Within PBE0-D3(BJ)/SMD//B3LYP-D4, the aqueous cleavage of the Si-Si bond of Si(BH3⁻)(SiH3)(OH)-SiH3 (a cluster model of silicon with boron) by HF (microsolvated by 3 additional H2O, c(etchant) = 1 mol/L, direct path without an adduct) (remark: this method missed its lab check) is found to have a largest free energy barrier at 25 °C measured from the reactants or any preceding minimum of 103.1 kJ mol⁻¹ and a log10 k (Eyring, per bond, k in s⁻¹, 25 °C, 1 M etchant) of -5.3.
the aqueous Ge–Si oxidation reaction between H$_2$O$_2$ and the Ge(SiH$_3$)(OH)$_2$–SiH$_3$ molecular cluster model of SiGe (no further explicit waters, etchant at 1 mol/L, one-step oxidation) was studied in r2SCAN-D4/SMD//B3LYP-D4 (remark: this method missed its lab check; B3LYP-D4 and ωB97M-V disagree, so the saddle may be misplaced; a lower path may exist; ωB97M-V's barriers for Ge and SiGe are far above those from measured etch rates), where its largest free energy barrier at 25 °C measured from the reactants or any preceding minimum equals 88.9 kJ mol⁻¹ and its log10 k (Eyring, per bond, k in s⁻¹, 25 °C, 1 M etchant) equals -2.8.